Computed values

| formula | symmetry | theory | remark | E_f [eV/atom] | experimental value |
|---|---|---|---|---|---|
| Mg₅Ag | P6̄2m | r²SCAN | - | -0.1 | - |
| Ni₂VNb | Imma | PET-OMat-S (machine-learned potential) | - | -0.1 | - |
| VCsOBr₂Cl₂ | C2 | mBEEF | - | -1.7 | - |
| vacancy-ordered double perovskite TiRb₂Cl₆ | Fm3̄m | MS-B86bl | - | -1.8 | formation enthalpy = -1767 kJ/mol |
| RhIr₂V | P4/mmm | r²SCAN | - | -0.5 | - |
| Pt₃V₅ | P4̄m2 | r²SCAN-L | - | -0.4 | - |
| NbWAu2 | Pmmm | AM05 | - | 0.1 | - |
| PbCd₄S₃Se₂ | Imm2 | PBEsol | - | -0.5 | - |
| GaAu₂AgBa | I4̄m2 | PET-OMat-S (machine-learned potential) | - | -0.5 | - |
| LiRbGeF₆ | P312 | r²SCAN+D3(BJ) | doubtful: it includes the strain energy of another functional's geometry | -3.0 | - |
| Cr4Ga | I4/m | PBEsol | - | 0.0 | - |
| ordered TiPtSn₀.₇₅Si₀.₂₅ | P4̄3m | r²SCAN | - | -1.0 | - |
| Au2AgZn | P4/mmm | MACE-MPA-0 (machine-learned potential) | - | -0.1 | - |
| Ir2Al3 | P-3m1 | HSE06 | - | -0.9 | - |
| Al₂PtCu | Cmmm | vdW-DF-cx | - | -0.6 | - |
| MoNbZr₂C₃ | R3m | HSE06 | - | -0.6 | - |